Relaxed structures from a DFT study of these cases:
- a Si dangling bond (backed by two Si and one O) with added H near the interface of Al2O3/SiO2 on Si(001)
- a Si dangling bond (backed by two Si and one O) near the interface of Al2O3/SiO2 on Si(001)

They can include metastable forms and reference structures, such as a clean host or a free molecule. Learned potentials proposed many of the starting structures, and made any amorphous part.

A periodic cell (Al42H5O119Si118, charge -1), relaxed in r2SCAN:
284
Lattice="10.8885 0 0 0 10.8885 0 -0.3053 0.1939 35.7492" pbc="T T T"
Si 7.102 7.078 0.094
Si 1.061 6.568 0.279
Si 6.613 1.124 0.431
Si 9.255 9.367 0.41
Si 3.61 3.549 0.53
Si 9.842 4.274 0.516
Si 4.317 9.931 0.549
Si 2.002 1.788 0.618
Si 5.48 8.145 1.525
Si 2.697 5.434 1.597
Si 8.177 5.513 1.599
Si 0.012 8.202 1.642
Si 5.45 2.714 1.728
Si 0.148 2.719 1.754
Si 8.147 10.882 1.783
Si 2.872 0.129 2.005
Si 4.112 6.803 2.929
Si 9.588 1.37 3.044
Si 6.836 4.139 2.992
Si 9.543 6.843 3.041
Si 1.415 4.141 3.128
Si 1.382 9.545 3.06
Si 6.783 9.481 3.069
Si 4.237 1.442 3.304
Si 8.212 2.761 4.371
Si 0.004 5.476 4.437
Si 5.473 5.483 4.369
Si 2.775 8.161 4.365
Si 8.19 8.179 4.417
Si 0.03 10.909 4.433
Si 2.785 2.812 4.507
Si 5.522 10.845 4.529
Si 1.405 1.398 5.79
Si 6.901 1.377 5.791
Si 9.547 4.096 5.796
Si 4.151 4.152 5.817
Si 1.407 6.827 5.768
Si 6.833 6.829 5.77
Si 4.099 9.503 5.818
Si 9.545 9.551 5.777
Si 5.509 2.739 7.129
Si 8.188 5.47 7.137
Si 0.021 8.186 7.112
Si 2.744 10.899 7.149
Si 0.041 2.745 7.16
Si 2.758 5.47 7.159
Si 5.475 8.161 7.174
Si 8.228 10.912 7.177
Si 4.132 1.38 8.484
Si 9.583 1.38 8.534
Si 1.397 4.122 8.537
Si 6.843 4.106 8.502
Si 4.14 6.774 8.517
Si 9.579 6.819 8.5
Si 6.849 9.54 8.526
Si 1.336 9.567 8.466
H 3.901 9.336 8.663
Si 2.945 8.396 9.693
Si 8.236 2.79 9.832
Si 2.81 2.76 9.857
Si 5.462 5.423 9.878
Si 0.089 5.544 9.91
Si 8.243 8.187 9.878
Si 0.033 10.876 9.872
Si 5.451 10.888 9.865
Si 6.834 1.419 11.113
Si 1.468 1.332 11.156
Si 9.587 4.148 11.203
Si 6.827 6.818 11.191
Si 1.507 6.976 11.217
Si 4.101 4.134 11.308
Si 9.632 9.499 11.291
Si 4.133 9.559 11.328
Si 8.214 0.083 12.426
Si 0.134 2.737 12.428
Si 5.527 2.736 12.557
Si 8.165 5.479 12.569
Si 5.485 8.136 12.614
Si 2.716 5.544 12.665
Si 2.738 10.901 12.653
Si 0.117 8.156 12.754
Si 9.62 1.425 13.722
Si 6.882 9.625 13.767
Si 4.135 1.415 13.901
Si 1.308 4.092 13.936
Si 6.869 4.07 13.97
Si 9.516 6.732 14.029
Si 4.162 6.814 14.107
Si 1.459 9.609 14.2
Si 8.669 3.055 15.095
Si 8.397 8.505 15.108
Si 5.417 10.805 15.136
Si 2.929 2.957 15.182
Si 10.347 4.852 15.224
Si 5.25 5.095 15.342
Si 10.572 10.816 15.254
Si 3.212 8.531 15.447
O 9.596 9.532 15.484
O 4.399 9.624 15.641
O 4.036 4.056 15.669
H 6.06 0.512 16.338
O 8.287 2.224 16.49
O 2.319 2.354 16.585
H 10.736 5.151 16.634
O 7.685 8.312 16.591
O 10.46 0.681 16.722
O 5.827 5.383 16.845
O 2.956 8.146 17.052
Si 9.198 1.345 17.514
Si 8.083 7.82 18.047
O 7.896 6.237 18.117
Si 2.562 2.379 18.166
O 3.845 10.407 18.246
Si 6.505 5.415 18.289
O 8.338 0.29 18.379
Si 3.274 8.901 18.44
O 9.816 2.45 18.532
O 4.135 2.018 18.561
O 9.579 8.076 18.621
O 1.617 1.288 18.893
O 2.281 3.834 18.853
O 6.925 4.005 18.97
O 7.083 8.649 19.161
O 1.846 9.039 19.232
Si 4.328 0.607 19.319
O 5.66 6.143 19.42
O 4.21 8.287 19.567
Al 7.603 10.361 19.697
O 5.837 0.246 19.903
Si 9.932 2.722 20.089
Al 5.741 7.718 20.066
Si 9.68 8.02 20.247
O 0.078 3.924 20.316
Si 1.696 4.04 20.352
Al 1.527 1.027 20.585
Si 7.051 3.8 20.567
O 9.178 9.544 20.634
O 3.484 0.697 20.759
O 10.535 1.338 20.845
O 8.514 3.08 20.77
Si 1.554 8.781 20.768
O 8.918 6.801 20.891
O 0.264 7.874 20.861
O 2.136 5.432 20.951
O 5.88 2.822 21.052
O 7.797 0.455 21.323
O 2.138 2.676 21.25
Al 6.244 1.189 21.426
O 1.362 10.274 21.493
O 7.146 5.049 21.627
Al 9.491 10.966 21.659
O 6.058 7.936 21.767
O 2.52 8.166 21.94
Al 8.794 5.626 22.149
Al 3.549 1.929 22.227
Al 2.839 6.396 22.17
O 4.46 5.832 22.499
O 5.145 1.159 22.797
O 9.851 4.524 22.894
Al 6.248 5.978 23.022
Al 2.343 9.922 23.05
Al 5.566 8.63 23.249
O 10.015 10.846 23.266
O 2.589 0.823 23.377
O 3.355 3.165 23.547
O 8.057 6.443 23.546
O 4.042 9.542 23.528
O 2.32 5.833 23.781
Al 4.005 4.772 23.921
O 5.875 4.556 24.052
O 6.397 9.997 24.09
O 0.498 2.471 24.245
Al 4.925 11.002 24.171
O 5.792 7.277 24.301
Al 10.105 3.744 24.378
Al 10.188 1.156 24.478
Al 2.202 2.192 24.516
O -0.157 7.533 24.454
O 1.661 9.426 24.614
Al 1.026 6.286 24.84
Al 8.999 7.207 24.788
O 8.954 2.353 24.89
O 8.829 8.947 25.031
Al -0.147 9.274 25.213
O -0.067 4.97 25.424
Al 7.319 9.623 25.548
O -0.111 0.165 25.733
O 4.095 4.723 25.702
Al 3.131 9.394 25.679
Al 5.935 4.261 25.784
O 4.16 10.95 25.756
O 3.746 7.771 25.92
O 5.778 2.321 25.97
Al 5.389 7.199 26.022
Al 7.632 2.133 26.207
O 2.665 2.184 26.223
O 7.693 0.239 26.316
O 7.617 3.936 26.358
O 1.475 6.568 26.529
O 8.851 6.752 26.517
O 6.23 8.672 26.634
O 6.283 5.852 26.725
Al 4.327 1.72 26.83
O -0.154 9.068 27.032
Al 0.274 5.356 27.209
Al 3.331 4.699 27.252
Al 7.98 5.388 27.32
O 2.488 9.217 27.335
Al 2.618 7.45 27.547
Al 0.176 10.985 27.468
O 1.647 4.231 27.561
O -0.065 2.076 27.698
Al 9.599 7.934 27.731
O 9.65 4.52 27.82
Al 1.656 2.42 27.876
O 8.1 1.917 27.957
O 4.188 3.322 27.998
O 3.897 6.212 27.961
O 1.766 0.583 28.072
Al 8.12 10.973 28.064
O 8.181 8.905 28.241
O 4.365 0.712 28.413
Al 9.463 2.867 28.433
Al 6.4 8.757 28.44
O 10.566 6.626 28.495
Al 3.034 10.363 28.504
O 9.779 10.851 28.706
O 4.638 9.034 28.892
O 6.673 10.72 29.008
O 8.08 5.757 29.327
O 6.028 7.126 29.421
O 2.309 7.242 29.416
Si 5.473 0.705 29.718
O 2.258 2.725 29.678
Al 9.9 5.301 29.671
Al 4.126 6.725 29.69
Al 4.036 3.269 29.775
O 9.352 3.552 30.054
O 5.364 2.213 30.228
O 0.801 4.839 30.237
O 2.83 9.884 30.208
O 4.101 5.019 30.434
Si 9.951 10.749 30.355
Si 7.105 6.464 30.461
Si 4.314 9.242 30.525
O 0.564 0.176 30.689
O 9.683 9.205 30.688
Al 1.221 6.724 30.75
O 8.927 0.918 30.923
Si 1.379 3.44 30.936
O 10.244 6.629 31.004
O 5.147 10.56 30.95
O 4.334 7.815 31.181
O 7.841 7.651 31.271
Al 9.428 2.501 31.479
Al 1.698 10.127 31.523
Si 9.392 7.909 31.576
O 0.261 2.673 31.741
O 6.588 5.579 31.719
O 2.707 3.605 31.923
O 1.182 8.431 31.923
Si 3.375 5.086 31.996
O 2.225 6.146 32.036
O 8.287 2.871 32.66
O 2.628 10.951 32.702
O 4.462 5.333 33.122
O 9.812 8.073 33.127
Si 6.054 5.545 33.296
Si 0.502 8.376 33.45
O 0.647 9.911 33.93
Si 7.733 3.106 34.111
O 6.597 4.254 34.051
Si 2.027 10.786 34.172
O 6.348 6.785 34.305
O 1.131 7.372 34.528
O 7.034 1.826 34.807
H 3.637 3.94 34.85
O 1.584 1.284 34.861
O 8.961 3.622 35.013
O 3.007 9.823 35.035
H 9.474 10.306 34.997
O 10.557 5.597 35.648
O 7.892 8.444 35.553
O 5.158 0.25 35.695

A periodic cell (Al42H5O119Si118, charge -1), relaxed in r2SCAN:
284
Lattice="10.8885 0 0 0 10.8885 0 -0.3053 0.1939 35.7492" pbc="T T T"
Si 7.1 7.09 0.092
Si 1.058 6.579 0.285
Si 6.613 1.137 0.436
Si 9.257 9.377 0.404
Si 3.608 3.562 0.525
Si 9.839 4.285 0.52
Si 2.002 1.8 0.612
Si 4.316 9.944 0.555
Si 5.48 8.157 1.526
Si 2.697 5.446 1.597
Si 8.173 5.527 1.601
Si 0.006 8.214 1.647
Si 5.446 2.729 1.73
Si 0.15 2.726 1.75
Si 8.153 10.892 1.778
Si 2.87 0.147 2.009
Si 4.106 6.821 2.93
Si 9.588 1.381 3.044
Si 6.832 4.153 2.995
Si 9.537 6.851 3.046
Si 1.413 4.148 3.122
Si 6.788 9.495 3.063
Si 1.382 9.556 3.061
Si 4.24 1.456 3.31
Si 0.026 0.027 4.438
Si 8.211 2.773 4.37
Si 0.009 5.484 4.429
Si 5.462 5.496 4.372
Si 2.767 8.172 4.372
Si 8.183 8.194 4.423
Si 2.788 2.833 4.511
Si 5.523 10.848 4.524
Si 1.386 1.433 5.785
Si 6.898 1.389 5.783
Si 9.545 4.111 5.79
Si 4.145 4.173 5.839
Si 1.398 6.84 5.766
Si 6.825 6.836 5.776
Si 4.089 9.52 5.823
Si 9.53 9.568 5.79
Si 2.762 0.086 7.111
Si 5.522 2.756 7.123
Si 8.182 5.475 7.137
Si -0.001 8.18 7.096
Si 8.226 0.053 7.177
Si 0.025 2.76 7.165
Si 2.749 5.509 7.169
Si 5.478 8.182 7.166
H 2.637 8.36 7.398
Si 1.581 9.372 8.331
Si 4.14 1.411 8.478
Si 9.614 1.357 8.546
Si 1.408 4.122 8.53
Si 6.843 4.115 8.505
Si 9.559 6.836 8.495
Si 4.083 6.868 8.528
Si 6.859 9.55 8.517
Si 8.231 2.768 9.817
Si 5.451 5.46 9.848
Si 0.136 10.792 9.764
Si 2.804 2.759 9.869
Si 0.046 5.508 9.89
Si 8.239 8.196 9.89
Si 5.447 10.89 9.852
Si 2.764 8.181 9.956
Si 1.448 1.306 11.123
Si 6.833 1.411 11.115
Si 9.566 4.12 11.211
Si 6.828 6.814 11.187
Si 9.667 9.525 11.247
Si 4.114 4.142 11.289
Si 1.398 6.858 11.325
Si 4.112 9.533 11.295
Si 8.228 0.072 12.407
Si 0.136 2.714 12.416
Si 5.526 2.737 12.548
Si 8.159 5.474 12.569
Si 5.493 8.137 12.6
Si 2.734 10.905 12.626
Si 2.731 5.499 12.702
Si 0.08 8.178 12.78
Si 9.614 1.42 13.717
Si 6.887 9.625 13.755
Si 4.133 1.408 13.884
Si 1.294 4.059 13.944
Si 6.867 4.064 13.97
Si 9.502 6.722 14.041
Si 4.168 6.821 14.106
Si 1.469 9.616 14.193
Si 8.666 3.048 15.095
Si 8.391 8.507 15.109
Si 5.421 10.806 15.122
Si 2.929 2.94 15.18
Si 10.343 4.841 15.23
Si 10.571 10.815 15.248
Si 5.249 5.091 15.34
Si 3.215 8.535 15.446
O 9.606 9.521 15.47
O 4.027 4.055 15.648
O 4.404 9.626 15.635
H 6.063 0.522 16.32
O 8.286 2.218 16.491
O 2.333 2.339 16.587
H 10.732 5.135 16.641
O 7.681 8.33 16.594
O 10.456 0.672 16.719
O 5.815 5.369 16.848
O 2.959 8.15 17.051
Si 9.197 1.339 17.514
Si 8.079 7.824 18.045
O 7.889 6.241 18.099
Si 2.569 2.373 18.169
O 3.852 10.406 18.247
Si 6.505 5.413 18.287
O 8.337 0.285 18.38
Si 3.277 8.901 18.441
O 9.819 2.443 18.531
O 4.141 2.016 18.569
O 9.576 8.075 18.619
O 2.284 3.83 18.849
O 1.621 1.284 18.894
O 6.933 4.006 18.969
O 7.082 8.648 19.163
O 1.85 9.044 19.232
Si 4.332 0.603 19.324
O 5.664 6.142 19.42
O 4.21 8.282 19.566
Al 7.605 10.359 19.702
O 5.841 0.242 19.909
Si 9.936 2.719 20.087
Al 5.742 7.716 20.068
Si 9.682 8.018 20.244
O 0.083 3.921 20.312
Si 1.7 4.038 20.349
Al 1.53 1.024 20.587
Si 7.056 3.799 20.567
O 9.181 9.541 20.635
O 3.485 0.691 20.762
O 10.539 1.335 20.845
O 8.519 3.079 20.77
Si 1.556 8.78 20.767
O 2.141 5.429 20.948
O 8.92 6.797 20.887
O 0.267 7.87 20.854
O 5.885 2.82 21.05
O 2.142 2.674 21.248
O 7.801 0.455 21.326
Al 6.248 1.188 21.43
O 1.362 10.271 21.494
O 7.149 5.048 21.629
Al 9.495 10.964 21.66
O 6.059 7.939 21.768
O 2.521 8.162 21.938
Al 8.796 5.626 22.15
Al 3.55 1.928 22.229
Al 2.841 6.393 22.169
O 4.462 5.831 22.499
O 5.147 1.16 22.799
O 9.854 4.524 22.893
Al 6.25 5.976 23.026
Al 2.344 9.923 23.051
Al 5.566 8.629 23.251
O 10.018 10.846 23.268
O 2.588 0.824 23.376
O 3.355 3.164 23.548
O 8.058 6.443 23.546
O 4.043 9.543 23.526
O 2.32 5.833 23.78
Al 4.006 4.772 23.923
O 5.876 4.554 24.053
O 6.398 9.996 24.092
O 0.499 2.473 24.245
Al 4.928 11.002 24.172
O 5.792 7.275 24.302
Al 10.107 3.746 24.379
Al 10.19 1.158 24.479
Al 2.202 2.193 24.517
O -0.156 7.535 24.453
O 1.662 9.426 24.614
Al 1.027 6.288 24.84
Al 9.001 7.208 24.79
O 8.954 2.354 24.89
O 8.83 8.949 25.031
Al -0.147 9.276 25.214
O -0.067 4.973 25.424
Al 7.32 9.623 25.551
O -0.109 0.167 25.733
O 4.097 4.725 25.703
Al 3.131 9.396 25.681
Al 5.936 4.262 25.786
O 4.16 10.952 25.756
O 3.746 7.773 25.919
O 5.779 2.322 25.972
Al 5.388 7.2 26.025
Al 7.634 2.135 26.209
O 2.666 2.185 26.224
O 7.695 0.241 26.317
O 7.618 3.938 26.359
O 1.476 6.571 26.529
O 8.851 6.754 26.517
O 6.229 8.673 26.635
O 6.284 5.853 26.726
Al 4.327 1.722 26.833
O -0.153 9.07 27.032
Al 0.274 5.358 27.21
Al 3.332 4.701 27.253
Al 7.982 5.39 27.322
O 2.488 9.219 27.337
Al 2.617 7.453 27.549
Al 0.177 10.987 27.469
O 1.648 4.233 27.561
O -0.064 2.078 27.698
Al 9.6 7.937 27.732
O 9.652 4.521 27.822
Al 1.657 2.422 27.877
O 8.102 1.918 27.958
O 4.188 3.324 28
O 3.899 6.216 27.96
O 1.767 0.585 28.073
Al 8.122 10.974 28.066
O 8.182 8.91 28.239
O 4.365 0.714 28.413
Al 9.464 2.869 28.435
Al 6.4 8.761 28.441
O 10.567 6.629 28.495
Al 3.035 10.364 28.506
O 9.781 10.854 28.707
O 4.638 9.037 28.893
O 6.673 10.723 29.008
O 8.081 5.761 29.327
O 6.03 7.13 29.42
O 2.31 7.243 29.417
Si 5.473 0.708 29.719
O 2.258 2.727 29.677
Al 9.902 5.304 29.673
Al 4.128 6.729 29.69
Al 4.035 3.272 29.778
O 9.353 3.555 30.056
O 5.364 2.216 30.229
O 0.802 4.842 30.237
O 2.83 9.886 30.209
O 4.102 5.023 30.433
Si 9.954 10.753 30.356
Si 7.106 6.469 30.461
Si 4.314 9.244 30.527
O 0.566 0.18 30.692
O 9.687 9.208 30.685
Al 1.222 6.729 30.753
O 8.929 0.921 30.924
Si 1.379 3.443 30.937
O 10.245 6.632 31.005
O 5.148 10.562 30.951
O 4.335 7.817 31.181
O 7.843 7.657 31.269
Al 9.429 2.504 31.482
Al 1.7 10.131 31.528
Si 9.393 7.914 31.576
O 0.263 2.677 31.742
O 6.589 5.585 31.719
O 2.712 3.606 31.92
O 1.184 8.432 31.923
Si 3.377 5.089 31.996
O 2.224 6.146 32.038
O 8.289 2.874 32.663
O 2.638 10.953 32.702
O 4.464 5.34 33.12
O 9.813 8.08 33.127
Si 6.055 5.553 33.296
Si 0.503 8.383 33.45
O 0.652 9.92 33.922
Si 7.734 3.115 34.114
O 6.599 4.263 34.05
Si 2.032 10.793 34.172
O 6.347 6.796 34.303
O 1.129 7.382 34.533
O 7.032 1.838 34.81
H 3.639 3.956 34.846
O 1.588 1.292 34.856
O 8.96 3.633 35.016
O 3.007 9.832 35.042
H 9.479 10.309 34.99
O 7.891 8.456 35.548
O 5.157 0.264 35.701
O 10.553 5.609 35.651

A periodic cell (Al42H5O119Si118, charge -1), relaxed in r2SCAN:
284
Lattice="10.8885 0 0 0 10.8885 0 -0.3053 0.1939 35.7492" pbc="T T T"
Si 7.118 7.091 0.087
Si 1.06 6.574 0.287
Si 6.617 1.133 0.436
Si 9.262 9.377 0.405
Si 3.615 3.559 0.526
Si 9.847 4.285 0.532
Si 2.006 1.806 0.617
Si 4.319 9.94 0.551
Si 5.495 8.155 1.514
Si 2.697 5.434 1.6
Si 8.191 5.538 1.611
Si 0.001 8.205 1.645
Si 5.455 2.728 1.729
Si 0.166 2.744 1.775
Si 8.158 10.892 1.782
Si 2.874 0.146 2.002
Si 4.125 6.808 2.9
Si 9.598 1.384 3.047
Si 6.848 4.152 2.992
Si 1.383 9.553 3.037
Si 9.568 6.838 3.074
Si 6.79 9.494 3.065
Si 1.409 4.178 3.163
Si 4.243 1.453 3.304
Si 2.808 8.186 4.303
Si 8.24 2.792 4.376
Si 5.464 5.483 4.365
Si 8.186 8.183 4.416
Si 0.028 10.9 4.432
Si 2.784 2.816 4.508
Si 0.104 5.589 4.517
Si 5.54 10.866 4.528
Si 1.395 1.398 5.786
Si 6.922 1.402 5.782
Si 4.16 4.135 5.827
Si 9.591 4.144 5.771
Si 6.828 6.822 5.768
Si 4.105 9.512 5.789
Si 9.521 9.561 5.785
Si 1.595 7.022 5.953
H 2.542 7.984 6.961
Si 5.522 2.732 7.122
Si 8.185 5.461 7.128
Si -0.03 8.216 7.145
Si 2.742 10.902 7.124
Si 8.217 0.039 7.171
Si 0.028 2.747 7.15
Si 2.787 5.428 7.193
Si 5.472 8.161 7.152
Si 4.126 1.378 8.467
Si 9.588 1.371 8.53
Si 1.402 4.089 8.537
Si 6.832 4.112 8.499
Si 4.097 6.827 8.527
Si 9.541 6.827 8.501
Si 1.393 9.524 8.474
Si 6.846 9.535 8.511
Si 8.214 2.77 9.823
Si 5.44 10.878 9.848
Si 2.805 2.741 9.87
Si 0.038 5.496 9.88
Si 5.456 5.458 9.872
Si 2.731 8.189 9.873
Si 8.221 8.184 9.894
Si 0.065 10.869 9.862
Si 6.818 1.404 11.115
Si 1.459 1.329 11.169
Si 9.557 4.121 11.21
Si 6.823 6.812 11.207
Si 4.106 4.134 11.291
Si 1.393 6.862 11.293
Si 4.085 9.516 11.26
Si 9.631 9.506 11.276
Si 8.206 0.074 12.423
Si 0.121 2.731 12.434
Si 5.516 2.729 12.553
Si 8.155 5.468 12.578
Si 5.462 8.132 12.592
Si 2.731 10.881 12.634
Si 2.72 5.506 12.69
Si 0.079 8.164 12.779
Si 9.604 1.422 13.723
Si 6.859 9.617 13.755
Si 4.123 1.398 13.888
Si 1.285 4.075 13.952
Si 6.86 4.056 13.973
Si 9.496 6.716 14.048
Si 4.154 6.815 14.108
Si 1.458 9.601 14.202
Si 8.657 3.045 15.106
Si 8.371 8.501 15.106
Si 5.407 10.8 15.133
Si 2.918 2.937 15.179
Si 10.333 4.841 15.246
Si 10.56 10.81 15.247
Si 5.243 5.085 15.338
Si 3.205 8.523 15.457
O 9.581 9.525 15.452
O 4.023 4.046 15.645
O 4.389 9.62 15.642
H 6.053 0.512 16.33
O 8.277 2.208 16.497
O 2.321 2.338 16.587
O 7.672 8.33 16.596
O 10.447 0.66 16.721
H 10.722 5.138 16.655
O 5.809 5.364 16.845
O 2.959 8.136 17.062
Si 9.19 1.33 17.519
Si 8.072 7.823 18.047
O 7.883 6.239 18.095
Si 2.562 2.368 18.169
Si 6.5 5.41 18.284
O 3.848 10.398 18.251
O 8.331 0.276 18.383
O 9.815 2.434 18.531
Si 3.275 8.893 18.451
O 4.135 2.008 18.563
O 9.569 8.074 18.619
O 2.28 3.825 18.85
O 1.616 1.278 18.895
O 6.931 4.005 18.967
O 7.075 8.642 19.167
O 1.845 9.034 19.236
Si 4.328 0.599 19.325
O 5.656 6.138 19.415
O 4.208 8.28 19.58
Al 7.598 10.354 19.707
O 5.836 0.24 19.911
Si 9.931 2.714 20.088
Al 5.739 7.707 20.075
Si 9.674 8.015 20.245
O 0.077 3.916 20.31
Si 1.695 4.034 20.35
Al 1.527 1.02 20.589
Si 7.052 3.797 20.565
O 9.172 9.537 20.638
O 3.482 0.692 20.762
O 10.534 1.33 20.846
O 8.514 3.073 20.767
Si 1.55 8.774 20.772
O 2.134 5.426 20.947
O 8.914 6.791 20.883
O 0.258 7.869 20.857
O 5.879 2.818 21.045
O 2.137 2.671 21.249
O 7.796 0.452 21.329
Al 6.244 1.188 21.431
O 1.36 10.267 21.496
O 7.145 5.045 21.627
Al 9.49 10.96 21.663
O 6.062 7.917 21.776
O 2.513 8.155 21.942
Al 3.547 1.927 22.232
Al 8.792 5.623 22.151
Al 2.835 6.388 22.172
O 4.457 5.826 22.497
O 5.145 1.162 22.801
O 9.848 4.519 22.892
Al 6.245 5.979 23.022
Al 2.343 9.921 23.054
Al 5.564 8.625 23.253
O 10.017 10.844 23.269
O 2.584 0.823 23.377
O 3.352 3.163 23.549
O 8.056 6.444 23.545
O 4.046 9.545 23.507
O 2.317 5.828 23.782
Al 4.005 4.769 23.924
O 5.875 4.554 24.052
O 6.396 9.991 24.093
O 0.497 2.472 24.247
Al 4.925 10.997 24.17
O 5.785 7.271 24.305
Al 10.104 3.744 24.38
Al 10.189 1.156 24.481
Al 2.2 2.191 24.519
O -0.157 7.534 24.453
O 1.663 9.425 24.618
Al 1.026 6.287 24.842
Al 8.999 7.206 24.791
O 8.953 2.351 24.89
O 8.828 8.947 25.032
Al -0.149 9.274 25.216
O -0.069 4.972 25.424
Al 7.318 9.621 25.555
O -0.109 0.165 25.735
O 4.097 4.724 25.704
Al 3.125 9.397 25.693
Al 5.937 4.262 25.785
O 4.157 10.947 25.753
O 3.743 7.775 25.921
O 5.779 2.321 25.974
Al 5.384 7.197 26.029
Al 7.633 2.134 26.211
O 2.667 2.183 26.225
O 7.693 0.239 26.318
O 7.619 3.937 26.358
O 1.474 6.57 26.53
O 8.851 6.752 26.518
O 6.228 8.67 26.637
O 6.284 5.85 26.727
Al 4.328 1.722 26.836
O -0.154 9.068 27.033
Al 0.274 5.355 27.211
Al 3.334 4.7 27.256
Al 7.982 5.387 27.324
O 2.485 9.216 27.347
Al 0.177 10.987 27.471
O 1.649 4.232 27.559
Al 2.613 7.45 27.556
O -0.063 2.076 27.699
Al 9.599 7.934 27.733
O 9.652 4.518 27.822
Al 1.657 2.421 27.878
O 8.102 1.917 27.96
O 4.189 3.323 28.002
O 3.9 6.216 27.959
O 1.768 0.584 28.072
Al 8.122 10.972 28.067
O 8.182 8.908 28.24
O 4.366 0.711 28.415
Al 9.465 2.866 28.439
Al 6.401 8.759 28.444
O 10.567 6.626 28.493
Al 3.033 10.364 28.514
O 9.781 10.852 28.709
O 4.639 9.034 28.898
O 6.674 10.721 29.01
O 8.084 5.758 29.326
O 6.033 7.127 29.422
O 2.312 7.24 29.421
Si 5.474 0.706 29.721
O 2.259 2.725 29.674
Al 9.906 5.303 29.675
Al 4.132 6.729 29.691
Al 4.036 3.271 29.783
O 9.359 3.555 30.059
O 5.365 2.214 30.229
O 0.807 4.841 30.239
O 2.831 9.884 30.217
O 4.108 5.024 30.431
Si 9.955 10.752 30.358
Si 7.11 6.465 30.461
Si 4.316 9.243 30.533
O 0.569 0.176 30.69
O 9.687 9.207 30.689
Al 1.227 6.729 30.762
O 8.933 0.923 30.926
Si 1.385 3.442 30.936
O 10.248 6.632 31.006
O 5.15 10.561 30.954
O 4.338 7.814 31.184
O 7.846 7.654 31.269
Al 9.437 2.504 31.486
Al 1.7 10.131 31.535
Si 9.396 7.912 31.578
O 0.272 2.676 31.744
O 6.597 5.578 31.718
O 2.725 3.601 31.911
O 1.189 8.427 31.925
Si 3.386 5.087 31.996
O 2.229 6.138 32.044
O 8.306 2.876 32.674
O 2.637 10.962 32.702
O 4.474 5.334 33.12
O 9.817 8.077 33.128
Si 6.065 5.549 33.297
Si 0.506 8.381 33.454
O 0.654 9.921 33.913
Si 7.743 3.11 34.123
O 6.609 4.259 34.053
Si 2.031 10.798 34.173
O 6.36 6.793 34.298
O 1.134 7.383 34.537
O 7.034 1.831 34.808
H 3.648 3.957 34.848
O 1.58 1.293 34.861
O 8.962 3.619 35.038
O 3.009 9.834 35.036
H 9.49 10.322 35
O 7.898 8.464 35.531
O 10.559 5.602 35.645
O 5.16 0.262 35.7
